DFT results

Task: estimate the r²SCAN result for an O atom (bonded to 2 In and 2 Zn at 1.94 to 2.63 Å) in amorphous In-Ga-Zn-O (In:Ga:Zn = 3:1:2) (defect-free quenched configuration #4) (remark: such values missed their lab check; a learned potential made the glass).
Answer: ¹⁷O quadrupole coupling constant (C_Q) -2.63 MHz and η (EFG) 0.30

Task: estimate the r²SCAN result for an O atom (bonded to 4 In; 3.28 Å from the defect) at an O vacancy (charge +2; the missing O was bonded to 1 In, 1 Ga and 2 Zn; nearest metals Zn at 2.2 Å, Zn at 2.4 Å, In at 2.4 Å, Ga at 3.0 Å and In at 3.6 Å) in amorphous form of InGaZnO₄ (remark: not checked against measurements; a learned potential made the glass; includes a lasting rearrangement of the glass; without the cell's charged background, about 0.2 eV higher per unit of positive charge; with the core hole its sign may differ).
Answer: initial-state contribution to the O 1s binding energy shift from the average over O atoms in the defect-free film 0.46 eV and defect-induced initial-state shift in the O 1s binding energy of the same atom 0.04 eV

Task: estimate the r2SCAN ΔSCF on r2SCAN+rVV10 geometries result for a surface C atom (bonded to 3 H, and to O of the adsorbate; 0.1 Å below the adsorbate-free surface's top heavy atom) beside reacted H2O2 (split into OH (on Si) and CH4O (with CH3 from the slab, with no bond to the surface)) on amorphous SiO2 with 4.1 Si-CH3 per nm² (coverage 0.69 per nm²) (remark: its lab check passed, but had no case like this; one small patch, and a learned potential made the glass; other products may be lower).
Answer: C 1s core-level binding energy (CLBE, from the surface's pre-adsorption vacuum level, aligned to one measured peak) 291.52 eV

Q: What does RPBE at r2SCAN's lattice give for O-site N in monoclinic hafnium oxide (charge +4, at a 3-fold site of O, C1 symmetry, local vibrational mode: the highest of 2) (remark: its lab check passed, but had no case like this)?
A: The harmonic wavenumber is 1080 1/cm.

Task: estimate the r2SCAN+rVV10//rev-vdW-DF2 result for TiCl₂* -> TiCl* + Cl* on γ-TiAl(110) with Al termination (remark: the same calculation in rev-vdW-DF2 missed its lab check; the energy of spin polarization is rev-vdW-DF2's; the slab's lower magnetic state isn't used).
Answer: activation barrier relative to the adsorbed reactant 1.02 eV

Task: estimate the r2SCAN+rVV10//PBE0-D3(BJ) result for the gas-phase reaction SiBr3CH3 → SiBr3 + CH3 (remark: not checked against measurements).
Answer: enthalpy change for the reaction at 298 K 346.0 kJ/mol

Q: What does ωB97M-V//r2SCAN+rVV10 give for the reaction Si2H6(g) + Cl* → SiH3* + SiH3Cl(g) (exchange with a surface group; the two bonds swap partners) at a surface Si atom on Si(110):Cl (cell cross-section 1.25 nm² parallel to the surface) (remark: not checked against measurements; includes the strain of a crowded layer)?
A: The binding energy before reaction (negative if bound) is -0.31 eV and the reaction energy after desorption of the gaseous product, relative to the separated reactants is -0.37 eV.

Task: estimate the optB88-vdW//rev-vdW-DF2 result for *CH₂CCH → *CHCCH + *H over Mo(321) (remark: the same calculation in rev-vdW-DF2 missed its lab check).
Answer: activation barrier relative to the adsorbed reactant 0.63 eV

Task: estimate the ωB97M-V/SMD//B3LYP-D4 result for the aqueous cleavage of the Si-H bond of Si(OH)-H on an edge of a ten-atom cage cut from silicon and capped with H, as on a (100) face (a cluster model of silicon) by HF2⁻ (1 M etchant, 3 more waters treated explicitly, associative channel) (remark: this method missed its lab check).
Answer: relative Gibbs energy of the pre-reactive complex (25 °C, separated reactants as zero) 18.9 kJ/mol, Gibbs free energy of the first transition state (Si-F bond formation and 2 H transfers) relative to the separated reactants at 25 °C 50.2 kJ/mol, free energy of the adduct intermediate relative to the isolated reactants at 25 °C 34.9 kJ/mol, G_TS2 − ΣG(isolated reactants) at 25 °C (cleavage of the Si–H bond accompanied by 2 H transfers) 75.6 kJ/mol and relative Gibbs energy of the post-reaction complex (25 °C, separated reactants as zero) -66.8 kJ/mol

Q: What does HSE06 on r2SCAN geometries give for a Ga atom (neighbours O at 1.83, 1.84 and 1.88 Å; nearest metal Ga at 2.78 Å; 1.69 Å from the defect) with the most spin in its sphere at an O vacancy (charge +1; the missing O was bonded to 2 Ga and 1 Zn; nearest metals Ga at 1.7 Å, Ga at 1.8 Å, Zn at 2.6 Å, Zn at 3.2 Å and Ga at 3.3 Å) in amorphous In-Ga-Zn-O (In:Ga:Zn = 1:3:6) (remark: a learned potential made the glass; this form is never the stable one in HSE06)?
A: The s-projected atomic spin population (PAW sphere) is 0.047 electrons, the spin-up minus spin-down p occupancy of the atom's PAW sphere is 0.088 electrons and the d-orbital spin population in the atom's PAW sphere is 0.016 electrons.

Task: estimate the binary-encounter-Bethe (BEB) theory on Hartree-Fock orbitals with an ωB97M-V threshold result for gaseous B(NH3) (name: ammineboron) (remark: not checked against measurements).
Answer: total electron ionization cross section at 50 eV 6.39 Å², total electron ionization cross section at 70 eV 6.34 Å², total electron ionization cross section at 100 eV 5.89 Å², total electron ionization cross section at 200 eV 4.42 Å², total electron ionization cross section at 500 eV 2.50 Å² and total electron ionization cross section at 1000 eV 1.50 Å²

Task: estimate the GGA-PBEsol result for ZB GaN containing 8.33% zinc and 4.17% niobium (cation basis) (zero stress, one Ga₄₂Zn₄Nb₂N₄₈ special quasirandom structure (SQS)) (remark: not checked against measurements).
Answer: energy above the wurtzite phase 44.6 meV per formula unit

Task: estimate the ωB97M-V//ωB97X-D3(BJ) result for the gas-phase dissociative electron attachment e⁻ + AsCl2(NHMe) → AsCl2⁻ + NHMe (remark: not checked against measurements; a ground state's spin is unsure).
Answer: 0 K thermochemical threshold energy 1.00 eV

Q: What does PBEsol + Landauer transport give for substitutional Cu on Al sites at the Σ3 (112)[1-10] STGB in CsCl-structured NiAl (solute coverage 1.24 atoms/nm²) (remark: the same calculation in r2SCAN missed its lab check on pure metals' clean boundaries; may not be converged)?
A: The change in specific resistance relative to the clean grain boundary is 0.020 fΩ m², the AR is 0.301 fΩ m², the mean electron reflectivity is 24.0 % and the Landauer conductance divided by cross-sectional area is 0.7989 ×10¹⁵ S/m².

Q: What does HISS give for an O vacancy near the interface of amorphous SiO2 on amorphous InGaZnO4 (1.2 Å into the amorphous InGaZnO4 from interface 2, total charge +1, reaction: H in the O vacancy → the vacancy + H on a nearby anion) (remark: one path at one site in one model; the products have a lower arrangement; not checked against measurements)?
A: The barrier height for the reverse reaction is 0.91 eV and the reaction energy (negative = exothermic) is 0.14 eV.

Q: What does LAK ΔSCF on r2SCAN geometries give for an O atom (of a hydroxyl; neighbours Zn at 2.05 Å (which has 4 O), In at 2.37 Å (5 O), In at 2.41 Å (6 O); H at 0.970 Å; 0.97 Å from the defect) at interstitial H (charge -1; as a hydroxyl; nearest metals Zn at 2.4 Å, Zn at 2.5 Å, In at 2.6 Å, In at 2.6 Å and In at 3.1 Å) in amorphous In-Ga-Zn oxide (In:Ga:Zn = 5:1:6) (remark: a learned potential made the glass; it may ionize in a larger cell; metals trap two of the electrons, and in HSE06 such forms are almost never as stable as charge +1; includes a lasting rearrangement of the glass; without the cell's charged background, about 0.2 eV higher per unit of positive charge)?
A: The O 1s core-level binding energy shift relative to the O average in the defect-free film is 1.29 eV.

Q: What does harmonic transition-state theory on optB88-vdW//rev-vdW-DF2 give for the reaction cyclo[CCCHCHCHCH]* → CCHCHCHCHC* on Si-terminated TiSi(210) (axes b < c < a) (remark: the same calculation in rev-vdW-DF2 missed its lab check on barriers)?
A: The log10 kf(200 °C) in s⁻¹ is 2.2, the log10 kf(300 °C) in s⁻¹ is 4.1, the log10 kf(400 °C) in s⁻¹ is 5.4 and the log10(k_rev/s⁻¹) at 300 °C is 4.1.

Q: What does HSE give for rock-salt TiN (Fm-3m) (remark: not checked against measurements)?
A: The ρ₀λ product (constant mean free path approximation) is 5.97 ×10⁻¹⁶ Ω m².

Task: estimate the B2GP-PLYP-D3(BJ)//ωB97X-D3(BJ) result for the gas-phase dissociative electron attachment e⁻ + Mo(NMe2)3 → Mo(NMe2)2 + NMe2⁻ (remark: not checked against measurements).
Answer: 0 K thermochemical threshold energy 2.79 eV

Q: What does RPBE give for a single Mo atom adsorbed on a pseudomorphic Zn bilayer on Cu(111) (remark: not checked against measurements; the adatom is metastable, as it's lower once it enters or rearranges the surface; functionals disagree on its spin; the added element's arrangement is assumed)?
A: The Ed (hopping, easiest direction) is 0.517 eV.

Task: estimate the harmonic transition-state theory on r2SCAN+rVV10//rev-vdW-DF2 result for the reaction Ir(Me-amd)* + H* → Ir* + HMe-amd* on Al/Ir-terminated IrAl(110) (HMe-amd: N,N'-dimethylacetamidine, Me-amd: N,N'-dimethylacetamidinate) (remark: the same calculation in rev-vdW-DF2 missed its lab check on barriers).
Answer: log10 of the forward rate constant in s⁻¹ at 200 °C, per site at unit coverages -4.9, log10 of the forward rate constant in s⁻¹ at 300 °C, per site at unit coverages -2.2, log10 of the forward rate constant in s⁻¹ at 400 °C, per site at unit coverages -0.2 and log10 of the reverse rate constant in s⁻¹ at 300 °C, per site at unit coverages 8.9

Task: estimate the scalar-relativistic ωB97M-V result for an isolated pair of neutral I and W atoms (lowest electronic state found, relative to the separate atoms) (remark: not checked against measurements).
Answer: potential energy of interaction with the atoms 0.9 Å apart 484.8 eV, potential energy of interaction with the atoms 1 Å apart 311.1 eV and potential energy of interaction with the atoms 1.1 Å apart 203.2 eV

Q: What does HSE06 on r2SCAN geometries give for an O atom (bonded to 2 In and 1 Ga; 3.01 Å from the defect) at an O vacancy (charge 0; the missing O was bonded to 1 In and 2 Ga; nearest metals Ga at 1.6 Å, Ga at 1.7 Å, In at 2.0 Å, Ga at 3.0 Å and Ga at 3.3 Å) in amorphous In-Ga-Zn-O (In:Ga:Zn = 1:4:1) (remark: such values missed their lab check; a learned potential made the glass)?
A: The ¹⁷O quadrupole coupling constant (C_Q) is 4.56 MHz.

Task: estimate the PBE0-D3(BJ)/SMD//B3LYP-D4 result for Si–N bond cleavage in Si(NHSiH₃)(OSiH₃)(OH)-NHSiH₃ (silicon oxynitride cluster model) by H2O in aqueous solution (competing associative path, not the lowest found, 3 extra explicit waters, pure water) (remark: this method missed its lab check; ωB97M-V's Si-N barriers are far below those from measured etch rates).
Answer: effective activation Gibbs energy at 25 °C (maximum rise above the lowest preceding minimum, reactants included) 81.1 kJ/mol

Task: estimate the LAK + defect scattering theory result for a substitutional Sn impurity in cubic Au (gold) (Fm-3m).
Answer: dilute-limit defect resistivity per at.% 3.70 μΩ cm per at.%

Q: What does r2SCAN+rVV10 give for a free-standing (110) film of 8 cation layers cut from polar orthorhombic (Pca21) ZrO2 (polar axis c, with 1 H2O taken up on each face per 37 Å² cell) (remark: not checked against measurements)?
A: The in-plane surface stress τ in the direction of the 5.08 Å cell vector (positive in tension) is -1.51 N/m, the surface stress ⊥ 5.08 Å cell edge (+ tensile, − compressive) is 0.94 N/m and the absolute in-plane shear surface stress parallel to the 5.08 Å cell edge is 0.01 N/m.

Q: What does HSE06 ΔSCF give for an O atom (bonded to 2 Si at 1.62 to 1.63 Å with an angle of 128°; 5.8 Å into the amorphous SiO2 from the interface) in a stack of atomistic model 2 of a layer of SiO₂ on top of Si₃N₄ (remark: atoms' shifts narrowly missed their lab check; one small model of the interface)?
A: The core-level shift (CLS) of O 1s from its mean binding energy at interior sites of the amorphous SiO₂ is -0.14 eV.

Task: estimate the rev-vdW-DF2//r2SCAN+rVV10 result for AlMe3 adsorbed on bare Ge(111), with adatoms and rest atoms (2×2) (coverage 0.60 per nm², reacted: split into AlC2H6 (on Ge) and CH3 (on Ge), 1 Al-C bond opened) (remark: the same calculation in r2SCAN+rVV10 missed its lab check; counts from the monomer, though the vapour can be largely dimers; other products may be lower).
Answer: reactive adsorption energy from the gas (negative if exothermic) -1.31 eV

Task: estimate the r2SCAN + a Boltzmann size-effect model result for cubic HfRh₃ (Pm-3m) ((110)-oriented single crystal, current in the (110) plane at 90° to [001], completely diffuse boundary scattering at the surfaces) (remark: not checked against measurements; its bulk resistivity comes from a calculation that missed its lab check).
Answer: resistivity at 295 K for a film thickness of 5 nm 19.1 μΩ cm, resistivity at 295 K for a film thickness of 10 nm 15.3 μΩ cm and resistivity at 295 K for a film thickness of 20 nm 13.2 μΩ cm

Q: What does r2SCAN+rVV10 give for perovskite SrTiO3 with 1 Hf for Ti in 4 formula units ((001) film clamped to the lattice of SrVO3, space group P4) (remark: not checked against measurements; for one orientation of the dopants)?
A: The effective coordination number (ECoN) of Hf is 5.9, the maximum hafnium offset with respect to its site in the ideal structure is 0.04 Å, the average distance from Ti to its bonded neighbors is 1.924 Å, the shortest Ti bond length is 1.845 Å, the effective coordination number (ECoN) of Ti is 5.6 and the maximum titanium offset with respect to its site in the ideal structure is 0.17 Å.

Task: estimate the RPBE ΔSCF on r2SCAN+rVV10 geometries result for a surface Ru atom (bonded to 9 Ru, and to N of the adsorbate; 0.1 Å above the adsorbate-free surface's top heavy atom; one of 3 alike) beside intact adsorbed SiH(NMe2)3 on bare Ru(0001) (coverage 0.99 per nm²) (remark: its lab check passed, but had no case like this; at best metastable, as a reacted form is lower).
Answer: BE(Ru 3d5/2) relative to the Fermi edge with single-line experimental calibration 279.82 eV and Ru 3d5/2 CLS relative to the substrate component -0.17 eV

Task: estimate the DD-r2SCAN result for W on Hf's site in HfZrO4 (Pc) (net spin 2 μB at charge 0 and 3 μB at charge -1) (remark: the host also self-traps holes; from an extrapolated curve; such barriers missed their lab check, and real ones can be far lower).
Answer: non-radiative hole-capture barrier by Marcus theory, starting from charge state -1 2.43 eV